DFT results

Within GGA-PBE, La$_2$Pd$_2$O$_5$ (P4$_2$/m) is found to have a ρ of 7.35 g/cc, an energy relative to competing phases of -47 meV/atom and an E$_{coh}$ of 5.67 eV atom⁻¹. Measurements on it find a density of 7.555 g/cm³ (powder, X-ray).